{"compound": "the reaction Mo(N(CH3)2)2* → Mo(N(CH3)2)* + N(CH3)2* on Si-terminated tetragonal MoSi2(112)", "method": "optB88-vdW//rev-vdW-DF2", "remark": "the same calculation in rev-vdW-DF2 missed its lab check; no saddle was found on the path", "barrier along the proposed path, relative to the adsorbed reactant [eV]": 0.90}
{"compound": "the gas-phase reaction NbH5 → NbH4 + H", "method": "CCSD(T)//PBE0-D3(BJ)", "remark": "not checked against measurements", "bond-breaking enthalpy at 298 K [kJ/mol]": 237.5}
{"compound": "*Mo(NH2)Cl4 + *H → *Mo(NH2)Cl3 + *HCl over Mo/N-terminated β-phase Mo2N(001)", "method": "harmonic transition-state theory on r²SCAN+rVV10//rev-vdW-DF2", "remark": "the same calculation in rev-vdW-DF2 missed its lab check on barriers; may include the slab's own magnetism; only an estimate, as no saddle converged", "log10 k_fwd (s⁻¹ per site, unit coverages) at 200 °C": -7.3, "log10 k_fwd (s⁻¹ per site, unit coverages) at 300 °C": -3.6, "log10 k_fwd (s⁻¹ per site, unit coverages) at 400 °C": -1.0, "log10 of the reverse rate constant in s⁻¹ at 300 °C, per site at unit coverages": 7.0}
{"compound": "titanium incorporated at one Si lattice site 0.4 Å beneath the TaSi2(10-12) surface (Si-terminated)", "method": "r²SCAN+rVV10 on rescaled rev-vdW-DF2 geometries", "remark": "the same calculation in rev-vdW-DF2 missed its lab check on pure metals", "formation energy of substitutional Ti on the Si site (referenced to the elemental solids) [eV]": 0.91, "E_seg (vs. equivalent site 4.2 Å deep, negative when this site is preferred) [eV]": -0.02}
{"compound": "RuF2* + H* -> RuF* + HF* step on the Al-terminated RuAl(100) slab", "method": "optB88-vdW//rev-vdW-DF2", "remark": "the same calculation in rev-vdW-DF2 missed its lab check; only an estimate, as no saddle converged", "transition-state energy relative to the separately adsorbed reactants [eV]": 1.73}
{"compound": "the gas-phase reaction Al(CH3CH(CH2)CH3)2Cp → AlH(CH3CH(CH2)CH3)Cp + CH3C(CH2)CH3", "method": "CCSD(T)//PBE0-D3(BJ)", "remark": "the same calculation in ωB97M-V missed its lab check", "reaction enthalpy ΔrH at T = 298 K [kJ/mol]": 101.9}
{"compound": "the reactant complex of the gas-phase protolysis Al(N(CH3)2)3 + HCOOH → Al(N(CH3)2)2(HCOO) + HN(CH3)2", "system": "singlet", "method": "PW6B95-D3(BJ)//ωB97X-D3(BJ)", "remark": "not checked against measurements", "ΔH_298 with respect to the isolated reactants [kJ/mol]": -29.5}
{"compound": "gas-phase reaction Cu(nacnac)(NCMe) → Cu(nacnac) + MeCN", "system": "NCMe: acetonitrile, nacnac: N,N'-dimethyl-2,4-pentanediiminato", "method": "a collision-limit estimate on ωB97M-V//PBE0-D3(BJ)", "remark": "not checked against measurements", "log10(k∞,max/s⁻¹) at 200 °C": 8.8, "log10(k∞,max/s⁻¹) at 300 °C": 10.2, "log10(k∞,max/s⁻¹) at 400 °C": 11.2}